DFT results

β-Ga2O3, Ga-site Be complexed with Ga-site Hf, in its lowest form at each charge; HSE06 hybrid DFT (remark: not checked against measurements); ΔE^f (q = 0, hydrostatic, ΔV/V0 = -1.5%): -20 meV; ΔE^f (q = 0, hydrostatic, ΔV/V0 = +1.5%): 16 meV; E_form(ε_biax = -2%) − E_form(ε_biax = 0), (001) plane, q = 0: -16 meV; E_form(ε_biax = +2%) − E_form(ε_biax = 0), (001) plane, q = 0: 8 meV; strain-induced shift in formation energy for charge state q = 0, uniaxial stress along [100], ε = -1%: 5 meV; strain-induced shift in formation energy for charge state q = 0, uniaxial stress along [100], ε = +1%: -5 meV
monoclinic HfO2, Hf-site In complexed with Li at an interstitial site, in its lowest form at each charge; HSE06 hybrid DFT (remark: the supercell may bias an open shell's anisotropy; not checked against measurements); shift of the defect formation energy on -1.5% hydrostatic volume change, q = +1, Fermi level pinned at the valence band maximum: 117 meV; shift of the defect formation energy on +1.5% hydrostatic volume change, q = +1, Fermi level pinned at the valence band maximum: -123 meV; strain-induced shift in formation energy under -2% in-plane biaxial strain on (001), q = +1, EF = E_VBM: 145 meV; strain-induced shift in formation energy under +2% in-plane biaxial strain on (001), q = +1, EF = E_VBM: -218 meV; formation energy change ΔE_form at the VBM for defect charge +1 (uniaxial stress ∥ [100], -1% strain): 56 meV; formation energy change ΔE_form at the VBM for defect charge +1 (uniaxial stress ∥ [100], +1% strain): -60 meV
HfZrO4 in Pc, Ta on Hf's site next to a vacancy of O, an ordered alloy, in its lowest form at each charge; HSE06 hybrid DFT (remark: not checked against measurements); shift of the defect formation energy on -1.5% hydrostatic volume change, q = +1, Fermi level pinned at the valence band maximum: -112 meV; shift of the defect formation energy on +1.5% hydrostatic volume change, q = +1, Fermi level pinned at the valence band maximum: 96 meV; strain-induced shift in formation energy under -2% in-plane biaxial strain on (001), q = +1, EF = E_VBM: -154 meV; strain-induced shift in formation energy under +2% in-plane biaxial strain on (001), q = +1, EF = E_VBM: 60 meV; formation energy change ΔE_form at the VBM for defect charge +1 (uniaxial stress ∥ [100], -1% strain): 1 meV; formation energy change ΔE_form at the VBM for defect charge +1 (uniaxial stress ∥ [100], +1% strain): -9 meV
beta-Si3N4 in P63/m, Hf on Si's site next to Mg on Si's site, in its lowest form at each charge; HSE06 hybrid DFT (remark: the supercell may bias an open shell's anisotropy; not checked against measurements); shift of the defect formation energy on -1.5% hydrostatic volume change, q = -1, Fermi level pinned at the valence band maximum: 474 meV; shift of the defect formation energy on +1.5% hydrostatic volume change, q = -1, Fermi level pinned at the valence band maximum: -474 meV; strain-induced shift in formation energy under -2% in-plane biaxial strain on (001), q = -1, EF = E_VBM: 780 meV; strain-induced shift in formation energy under +2% in-plane biaxial strain on (001), q = -1, EF = E_VBM: -918 meV; change in defect formation energy at -1% strain under uniaxial stress along [100] for charge state -1, most favorable orientation, Fermi level at the VBM: -9 meV; change in defect formation energy at +1% strain under uniaxial stress along [100] for charge state -1, most favorable orientation, Fermi level at the VBM: -287 meV
rutile GeO2 in P42/mnm, Nb on Ge's site, in its lowest form at each charge; HSE06 hybrid DFT (remark: the supercell may bias an open shell's anisotropy; not checked against measurements); ΔE^f (q = 0, hydrostatic, ΔV/V0 = -1.5%): 186 meV; ΔE^f (q = 0, hydrostatic, ΔV/V0 = +1.5%): -175 meV; E_form(ε_biax = -2%) − E_form(ε_biax = 0), (001) plane, q = 0: 213 meV; E_form(ε_biax = +2%) − E_form(ε_biax = 0), (001) plane, q = 0: -130 meV; strain-induced shift in formation energy for charge state q = 0, uniaxial stress along [100], ε = -1%: 24 meV; strain-induced shift in formation energy for charge state q = 0, uniaxial stress along [100], ε = +1%: -24 meV
HfSiO4 in I41/amd, Fe on Hf's site, in its lowest form at each charge; HSE06 hybrid DFT (remark: the supercell may bias an open shell's anisotropy; not checked against measurements); shift of the defect formation energy on -1.5% hydrostatic volume change, q = -2, Fermi level pinned at the valence band maximum: 92 meV; shift of the defect formation energy on +1.5% hydrostatic volume change, q = -2, Fermi level pinned at the valence band maximum: -110 meV; strain-induced shift in formation energy under -2% in-plane biaxial strain on (001), q = -2, EF = E_VBM: 46 meV; strain-induced shift in formation energy under +2% in-plane biaxial strain on (001), q = -2, EF = E_VBM: -172 meV; change in defect formation energy at -1% strain under uniaxial stress along [100] for charge state -2, most favorable orientation, Fermi level at the VBM: 15 meV; change in defect formation energy at +1% strain under uniaxial stress along [100] for charge state -2, most favorable orientation, Fermi level at the VBM: -34 meV
wurtzite AlN, Al-site Li complexed with Al-site Y, in its lowest form at each charge; HSE06 hybrid DFT (remark: not checked against measurements); shift of the defect formation energy on -1.5% hydrostatic volume change, q = -1, Fermi level pinned at the valence band maximum: 282 meV; shift of the defect formation energy on +1.5% hydrostatic volume change, q = -1, Fermi level pinned at the valence band maximum: -285 meV; strain-induced shift in formation energy under -2% in-plane biaxial strain on (001), q = -1, EF = E_VBM: 1012 meV; strain-induced shift in formation energy under +2% in-plane biaxial strain on (001), q = -1, EF = E_VBM: -1122 meV; change in defect formation energy at -1% strain under uniaxial stress along [100] for charge state -1, most favorable orientation, Fermi level at the VBM: 181 meV; change in defect formation energy at +1% strain under uniaxial stress along [100] for charge state -1, most favorable orientation, Fermi level at the VBM: -205 meV
cuprite Cu2O, O-site Cl complexed with Cu-site Zn, in its lowest form at each charge; HSE06 hybrid DFT (remark: the supercell may bias an open shell's anisotropy; not checked against measurements); shift of the defect formation energy on -1.5% hydrostatic volume change, q = +1, Fermi level pinned at the valence band maximum: 227 meV; shift of the defect formation energy on +1.5% hydrostatic volume change, q = +1, Fermi level pinned at the valence band maximum: -230 meV; formation energy shift for q = +1 at EF = EV under -2% in-plane biaxial strain on (001), energetically preferred orientation: 43 meV; formation energy shift for q = +1 at EF = EV under +2% in-plane biaxial strain on (001), energetically preferred orientation: -51 meV; change in defect formation energy at -1% strain under uniaxial stress along [110] for charge state +1, most favorable orientation, Fermi level at the VBM: 14 meV; change in defect formation energy at +1% strain under uniaxial stress along [110] for charge state +1, most favorable orientation, Fermi level at the VBM: -11 meV
α-Al2O3 in R-3c, Sc on Al's site, in its lowest form at each charge; HSE06 hybrid DFT (remark: the supercell may bias an open shell's anisotropy; not checked against measurements); shift of the defect formation energy on -1.5% hydrostatic volume change, q = -1, Fermi level pinned at the valence band maximum: 258 meV; shift of the defect formation energy on +1.5% hydrostatic volume change, q = -1, Fermi level pinned at the valence band maximum: -255 meV; strain-induced shift in formation energy under -2% in-plane biaxial strain on (001), q = -1, EF = E_VBM: 555 meV; strain-induced shift in formation energy under +2% in-plane biaxial strain on (001), q = -1, EF = E_VBM: -836 meV; change in defect formation energy at -1% strain under uniaxial stress along [100] for charge state -1, most favorable orientation, Fermi level at the VBM: 86 meV; change in defect formation energy at +1% strain under uniaxial stress along [100] for charge state -1, most favorable orientation, Fermi level at the VBM: -150 meV
zinc-blende AlAs in F-43m, vacancy of Al next to interstitial H, in its lowest form at each charge; HSE06 hybrid DFT (remark: not checked against measurements); shift of the defect formation energy on -1.5% hydrostatic volume change, q = -2, Fermi level pinned at the valence band maximum: -43 meV; shift of the defect formation energy on +1.5% hydrostatic volume change, q = -2, Fermi level pinned at the valence band maximum: 29 meV; formation energy shift for q = -2 at EF = EV under -2% in-plane biaxial strain on (001), energetically preferred orientation: -236 meV; formation energy shift for q = -2 at EF = EV under +2% in-plane biaxial strain on (001), energetically preferred orientation: -237 meV; change in defect formation energy at -1% strain under uniaxial stress along [110] for charge state -2, most favorable orientation, Fermi level at the VBM: -146 meV; change in defect formation energy at +1% strain under uniaxial stress along [110] for charge state -2, most favorable orientation, Fermi level at the VBM: -60 meV
C-type Y2O3, Y-site Al complexed with O-site N, in its lowest form at each charge; HSE06 hybrid DFT (remark: the supercell may bias an open shell's anisotropy; not checked against measurements); ΔE^f (q = 0, hydrostatic, ΔV/V0 = -1.5%): -145 meV; ΔE^f (q = 0, hydrostatic, ΔV/V0 = +1.5%): 135 meV; strain-induced change in formation energy of the defect in charge state 0, most favourable orientation, (001) biaxial strain of -2%: -296 meV; strain-induced change in formation energy of the defect in charge state 0, most favourable orientation, (001) biaxial strain of +2%: 112 meV; E_form(ε = -1%) − E_form(ε = 0), uniaxial σ ∥ [110], q = 0, lowest-energy orientation: -73 meV; E_form(ε = +1%) − E_form(ε = 0), uniaxial σ ∥ [110], q = 0, lowest-energy orientation: 12 meV
bixbyite In2O3 in Ia-3, W on In's site next to interstitial O, in its lowest form at each charge; HSE06 hybrid DFT (remark: not checked against measurements); shift of the defect formation energy on -1.5% hydrostatic volume change, q = +3, Fermi level pinned at the valence band maximum: 121 meV; shift of the defect formation energy on +1.5% hydrostatic volume change, q = +3, Fermi level pinned at the valence band maximum: -122 meV; formation energy shift for q = +3 at EF = EV under -2% in-plane biaxial strain on (001), energetically preferred orientation: 194 meV; formation energy shift for q = +3 at EF = EV under +2% in-plane biaxial strain on (001), energetically preferred orientation: -139 meV; change in defect formation energy at -1% strain under uniaxial stress along [110] for charge state +3, most favorable orientation, Fermi level at the VBM: 14 meV; change in defect formation energy at +1% strain under uniaxial stress along [110] for charge state +3, most favorable orientation, Fermi level at the VBM: -51 meV